Simulation summary

At the r²SCAN level, B on Si's site next to Be on Si's site in 4H-SiC [P63mc] (4H polytype, charge -1, on the Si site with 4 C at 1.89 to 1.90 Å) (remark: such values missed their lab check) shows an initial-state Si 2p binding-energy shift from the perfect crystal (one atom 3.9 Å from the defect's centre) of -0.51 eV and an initial-state Si 2p binding-energy shift from the perfect crystal (one atom 4.4 Å from the defect's centre) of -0.44 eV.
According to r²SCAN, the (F(O) + H(i)) complex in zircon (ZrSiO4) (net charge 0 e) (remark: such values missed their lab check; the frozen core may make Si's shifts 10 to 20% too large) has an initial-state Si 2p binding-energy shift from the perfect crystal (one atom 1.5 Å from the defect's centre) of -0.31 eV.
At the r²SCAN level, Ge on Si's site next to Hf on Si's site in β-Si3N4 [P63/m] (charge -2) (remark: such values missed their lab check) shows an initial-state Si 2p binding-energy shift from the perfect crystal (one atom 4.0 Å from the defect's centre) of -1.03 eV, an initial-state Si 2p binding-energy shift from the perfect crystal (one atom 4.1 Å from the defect's centre) of -1.57 eV and an initial-state Si 2p binding-energy shift from the perfect crystal (one atom 4.6 Å from the defect's centre) of -1.52 eV.
At the r²SCAN level, the (Se(Si) + Ni(i)) complex in elemental silicon (net charge 0 e) (remark: such values missed their lab check; one k-point can split like atoms by about 0.3 eV; the frozen core may make Si's shifts 10 to 20% too large) shows an initial-state Si 2p binding-energy shift from the perfect crystal (one atom 1.9 Å from the defect's centre) of 0.42 eV, an initial-state Si 2p binding-energy shift from the perfect crystal (one atom 2.3 Å from the defect's centre) of 0.54 eV, an initial-state Si 2p binding-energy shift from the perfect crystal (mean over 2 atoms 2.9 Å from the defect's centre) of 0.09 eV, an initial-state Si 2p binding-energy shift from the perfect crystal (mean over 2 atoms 3.2 Å from the defect's centre) of 0.08 eV, an initial-state Si 2p binding-energy shift from the perfect crystal (mean over 2 atoms 3.3 Å from the defect's centre) of 0.08 eV and an initial-state Si 2p binding-energy shift from the perfect crystal (one atom 3.6 Å from the defect's centre) of 0.62 eV.